{"compound": "bare Ru(0001) vs. methylated a-SiO2 as a SiOCH model (2.8 nm⁻² Si-CH3, 1.4 nm⁻² OH)", "system": "initial uptake of (1,3-cyclohexadiene)(p-cymene)ruthenium after the inhibitor aniline (100 Pa; a full layer wherever it stays), precursor at 10 Pa", "method": "transition-state theory on rev-vdW-DF2//r2SCAN+rVV10 (no better than guessing on published processes)", "remark": "this method missed its lab check on sticking probabilities; first steps on ideal surfaces, not a film's selectivity; one patch of a glass that a learned potential made; the limits are for a further step that takes 1 s or no time; the slab may have a lower form; this approach missed its lab check on selectivity; uptake on Ru(0001) may be too high; uptake on SiOCH is rough", "lower limit of log10 of the uptake-rate ratio Ru(0001)/SiOCH at 150 °C": 5.9, "lower limit of log10 of the uptake-rate ratio Ru(0001)/SiOCH at 250 °C": 4.9, "lower limit of log10 of the uptake-rate ratio Ru(0001)/SiOCH at 350 °C": 4.2, "upper bound of log_10(r_Ru(0001)/r_SiOCH), r = uptake rate, at 150 °C": 12.2, "upper bound of log_10(r_Ru(0001)/r_SiOCH), r = uptake rate, at 250 °C": 12.5, "upper bound of log_10(r_Ru(0001)/r_SiOCH), r = uptake rate, at 350 °C": 12.7}